We ran binary-encounter-Bethe (BEB) theory on G0W0 levels//ωB97X-D3(BJ) on gaseous VO(OH) (name: hydroxooxovanadium) (remark: not checked against measurements) and found that its 70 eV total electron ionisation (EI) cross-section is 7.92 Å², its 100 eV total electron ionisation (EI) cross-section is 8.05 Å², its 200 eV total electron ionisation (EI) cross-section is 6.92 Å², its 500 eV total electron ionisation (EI) cross-section is 4.36 Å² and its 1000 eV total electron ionisation (EI) cross-section is 2.73 Å².
We ran r²SCAN ΔSCF on r²SCAN+rVV10 geometries on a C atom (in C6H7; bonded to H and 2 C, and to Al of the surface; one of 4 alike) of reacted Pt(MeCp)Me3 (split into C3H9Pt (on Al) and C6H7 (on Al)) on bare Al(111) (coverage 0.91 per nm²) (remark: not checked against measurements; other products may be lower) and found that its core-level C 1s binding-energy shift (relative to C bonded to H, 2 C and Pt in gaseous Pt(MeCp)Me3, a mean over 4 such atoms, after adding the adsorbate-free surface's work function) is -1.12 eV, its initial-state part of the C 1s shift (relative to C bonded to H, 2 C and Pt in gaseous Pt(MeCp)Me3, a mean over 4 such atoms, after adding the adsorbate-free surface's work function) is 0.57 eV and its final-state (screening) part of the C 1s shift (relative to C bonded to H, 2 C and Pt in gaseous Pt(MeCp)Me3, a mean over 4 such atoms, after adding the adsorbate-free surface's work function) is -1.69 eV.
When the reaction O-H* + GeF4 → O-GeF3* + HF (first ligand exchange) on hydroxylated m-HfO$_2$($\bar{1}$11) slab carrying 2.3 terminal OH and 2.3 bridging OH groups per square nanometre (slab area 1.31 nm² per cell) is calculated with r²SCAN+rVV10, the ΔZPE (separated reactants → transition state) is 0.03 eV and the change in zero-point energy from isolated reactants to isolated products is -0.04 eV.
We ran HSE06 at r²SCAN's lattice on the P$_{N}$–As$_{N}$ pair in gallium nitride (charge 0, C1 symmetry, local vibrational mode: the 2nd highest of 3, in a phonon gap) (remark: its lab check passed, but had no case like this) and found that its ν$_{harm}$ is 479 cm^-1.
We ran r2SCAN on the point defect Be$_{Au}$ in gold (remark: the same calculation in PBEsol missed its lab check) and found that its trace of the relaxation volume tensor is -4.3 Å3, its biaxial strain coefficient of the formation energy, (111) plane, tensile strain positive is 22 meV/%, its rate of change of the formation energy with uniaxial-stress tensile strain along [100], lowest value over orientations is -15 meV/% and its strain derivative of the defect formation energy for uniaxial stress along [100] (tensile strain positive), maximum over defect orientations is 12 meV/%.
We ran r2SCAN on an O atom (bonded to 1 Ga and 2 Zn; 2.58 Å from the defect) at interstitial H (charge -1; as H on metal; nearest metals Zn at 1.6 Å, Zn at 1.7 Å, Zn at 2.3 Å, Zn at 2.5 Å and Ga at 2.9 Å) in amorphous Ga-Zn oxide (Ga:Zn = 1:2) (remark: not checked against measurements; a learned potential made the glass; usually not the lowest form at this charge; without the cell's charged background, about 0.2 eV higher per unit of positive charge; with the core hole its sign may differ) and found that its O 1s binding energy shift in the initial-state approximation, relative to the O mean in the pristine film is -0.78 eV and its initial-state ΔBE(O 1s) vs. the same atom without the defect is -0.13 eV.
When one Li atom on free-standing pristine monolayer 1H-WSe$_2$, at 2% biaxial tension is calculated with HSE06+rVV10 on r²SCAN+rVV10 geometries (remark: the same calculation in r2SCAN+rVV10 missed its lab check), the depth of the deepest binding site below the free-atom energy (positive if bound) is 1.51 eV and the energy of the transition state for crossing the sheet, with the free atom as zero is 0.99 eV.
When the O atom (of those within 4 Å) whose 1s level changes most at an O vacancy holding one H (charge -1; with two electrons trapped on metals) in amorphous In-Ga-Zn-O (In:Ga:Zn = 1:4:1) is calculated with r²SCAN ΔSCF (remark: not checked against measurements; a learned potential made the glass; without the cell's charged background, about 0.2 eV higher per unit of positive charge; some sites may ionize in a larger cell; some sites include a lasting rearrangement of the glass; most sites are probably less stable than at charge +1), the average O 1s binding energy shift of 26 sites with respect to the O average in the defect-free film is -0.34 eV, the shift in O 1s core-electron binding energy (ΔCEBE) from the O average of the film without defects, minimum of 26 sites is -1.24 eV, the ΔBE(O 1s) relative to the O mean in the defect-free film (max of 26 sites) is 0.92 eV, the relative O 1s binding energy (O mean in the defect-free film set to zero), mean across the 5 sites with 2 Ga + 1 Zn coordination is -0.38 eV, the average O 1s chemical shift for oxygen bonded to 3 Ga (4 sites, relative to the mean oxygen binding energy in the defect-free film) is 0.09 eV and the relative O 1s binding energy (O mean in the defect-free film set to zero), mean across the 6 sites with 1 In + 2 Ga coordination is -0.46 eV.
When the gas-phase dissociation Cu(acac)(NMe3) → Cu(NMe3) + acac (acac: acetylacetonato) is calculated with PBE0-D3(BJ)//ωB97X-D3(BJ) (remark: not checked against measurements), the bond dissociation energy (BDE) at 0 K is 3.94 eV.
When an O atom (bonded to 2 Ga and 1 Zn; 2.66 Å from the defect) at interstitial H (charge +1; as a hydroxyl; nearest metals Zn at 2.4 Å, Ga at 2.5 Å, Ga at 2.8 Å, Ga at 2.8 Å and Ga at 2.9 Å) in amorphous GaZnO_x (Ga/Zn = 2/1) is calculated with HSE06 on r²SCAN geometries (remark: such values missed their lab check; a learned potential made the glass; includes a lasting rearrangement of the glass; the sign means little, as η is near 1), the ¹⁷O NMR quadrupolar coupling parameter C_Q is 5.08 MHz.
We ran RPBE+D4 on diffusion of the interstitial O along the coincidence interface of Al-terminated θ-CuAl2(001) with two sheets of graphene (cell matching 3:20, misorientation 15°, strain on graphene 3.5%/-0.4%) (remark: the same calculation in r2SCAN missed its lab check; an idealized interface; its electronic state is unsure; its dispersion energy is unsure) and found that its activation energy for migration along [010] is 1.64 eV, its activation energy for migration along [$\bar{1}$00] is 1.64 eV, its lowest-direction migration energy relative to bulk is 0.33 eV and its migration barrier in the easiest direction minus the bulk's, plus the segregation energy is -0.31 eV.
When the reaction Ru(CH2CHCHCH2)(PhEt)* → Ru(CH2CHCHCH)(PhEt)* + H* on Ru(0001) precovered with 7.5 CO per nm² (1.59 nm² cell, PhEt: ethylbenzene) is calculated with optB88-vdW//rev-vdW-DF2 (remark: the same calculation in rev-vdW-DF2 missed its lab check on clean surfaces' barriers; the clean surface was searched harder than the layer), the change in transition-state energy from the clean surface, with both energies relative to the gas is 1.51 eV.
We ran PBEsol ΔSCF on r²SCAN+rVV10 geometries on a C atom (in C5H5Mg; bonded to H, 2 C and Mg; one of 5 alike) of reacted MgCp2 (split into C5H5Mg (on Pd) and C5H5 (on Pd)) on bare Pd(111) (coverage 0.95 per nm²) (remark: its lab check passed, but had no case like this; other products may be lower; a charge-transfer final state, so the main line may lie higher) and found that its C 1s binding energy (referenced to the Fermi level, calibrated to one measured line) is 284.06 eV.
When vanadium substituting for zirconium in monoclinic zirconium dioxide in P2$_1$/c (total spin moment of 2 μB in the -1 charge state and 3 μB in the -2 charge state) is calculated with HISS (remark: such barriers missed their lab check, and real ones can be far lower), the height of the crossing point above the initial-state minimum in the configuration coordinate diagram, electron capture at q = -1 is 0.00 eV and the nonradiative electron capture barrier in the Marcus approximation, charge state -1 before capture is 0.00 eV.
We ran r2SCAN on the O$_{i}$–W$_{In}$ pair in IGZO in P2/m (cations ordered, In site, first shell of 6 O with mean distance 2.19 Å, m$_{tot}$ = 0 μB at q = +3 and 1 μB at q = +2, metastable (not lowest-energy) state at q = +2) (remark: one charge is never the lowest (negative U); from an extrapolated curve; such barriers missed their lab check, and real ones can be far lower) and found that its nonradiative electron capture barrier in the Marcus approximation, charge state +3 before capture is 0.05 eV and its hole capture barrier from Marcus theory (initial charge state +2) is 0.09 eV.
When gaseous CF2 (name: difluorocarbene) is calculated with binary-encounter-Bethe (BEB) theory on G0W0 levels//ωB97X-D3(BJ) (remark: this method missed its lab check), the peak electron-impact total ionization cross section (TICS) is 3.93 Å².
We ran optB88-vdW on rev-vdW-DF2 geometries on an ordered monolayer of the carboxylic acid C8H8O2 (R-COOH → RCOO* + ½ H2, R = benzyl) on clean RuAl(110) surface (packing density 3.19 molecules/nm², 2 per supercell) (remark: not checked against measurements; r2SCAN+rVV10's magnetism here may be an artefact; noisy by about 0.05 eV) and found that its work function of the bare surface is 4.92 eV.
We ran r2SCAN on Cl_i defect in an MIM stack, Ru(0001)/a-Al$_2$O$_3$/Ru(0001) (interface #1, 2.0 Å from the electrode's outermost atomic layer, 10.5×10¹³/cm²) (remark: one site in one model; only its sign was checked against measurements) and found that its ΔΦ$_e$, positive for increasing effective work function is -0.01 eV.
When the band of the O-H stretch of hydrogen-bonded OH bonded to Hf and Si (one mode per cell) at the reacting site after the step Hf-O-H* + InMe3 → Hf-O-InMe2* + CH4 (earlier: HfCl4 binds at O-H and loses Cl as HCl, then H2O replaces the grafted group's Cl with OH, releasing HCl (three times)) on α-cristobalite SiO2(101) with 4.9 single silanols per nm² (1.6 nm² cell) is calculated with rev-vdW-DF2 (remark: the product may have lower forms), the mean internuclear distance r of the bonds taking part in the stretch is 0.983 Å.
We ran LAK on r²SCAN geometries on a Ga atom (bonded to 3 O and 1 H; to 4 O without the defect; 1.70 Å from the defect) at an O vacancy holding two H (charge +2; as one H on metal and a hydroxyl; the missing O was bonded to 2 Ga and 1 Zn; nearest metals Ga at 1.8 Å, Ga at 1.9 Å, Zn at 2.6 Å, Zn at 3.2 Å and Ga at 3.4 Å) in amorphous In-Ga-Zn oxide (In:Ga:Zn = 1:3:6) (remark: such values missed their lab check; a learned potential made the glass) and found that its ⁷¹Ga quadrupole coupling constant (C_Q) is 18.8 MHz.
When the etch step Br2(g) → Br (on a further Ge) + Br (on the site's neighbour Ge and the site's own Ge), with the surface's Ge-Ge (the named bond) parted (the first reaction of Br2 near the Ge-Ge back bond of (*Ge)2(*GeBr)GeBr) on Br-terminated Ge(100)-(2×1) (one Br per dimer atom) (supercell cross-section 1.28 nm²) is calculated with HSE06-D3(BJ)//r²SCAN+rVV10 (remark: not checked against measurements), the initial-state adsorption energy E$_{ad}$ (negative for binding) is -0.30 eV and the energy change on forming the product from the separated reactants is -0.33 eV.
We ran r2SCAN on the Mn-B pair (Mn on Cu's site and interstitial B) in copper in Fm$\bar{3}$m (separated by 4.07 Å, 1 host atom adjacent to both, 6 Cu around B, 108-site supercell) and found that its μ(Mn) is 3.92 μB and its μ(B) is 0.00 μB.
When cubic BN (F-43m) with Se on 6.25% of the N sites (5.3×10²¹ cm⁻³) (periodic array of neutral dopants, at the undoped r2SCAN lattice, no spin-orbit coupling) is calculated with LAK on r²SCAN geometries (remark: not checked against measurements), the ΔE$_V$ on doping (host-core aligned) is 0.333 eV, the spectral weight retained by the valence band edge is 83 %, the selenium character of the valence band edge is 16 %, the E$_C$(doped) − E$_C$(undoped) with the host cores aligned is -0.476 eV, the unfolded spectral weight of the conduction band minimum is 97 % and the selenium character of the conduction band edge is 11 %.
We ran transition-state theory on r²SCAN+rVV10 on an adsorbed Pd monomer at a type-B step (triangular microfacet) on Ir(111) (remark: this method missed its lab check on barriers; the program warned about an electronic state) and found that its hopping rate per path for step descent at 25 °C is 490 s⁻¹, its hopping rate per path for step descent at 100 °C is 40000 s⁻¹, its hopping rate per path for step descent at 250 °C is 6.2e+06 s⁻¹ and its hopping rate per path for step descent at 400 °C is 1e+08 s⁻¹.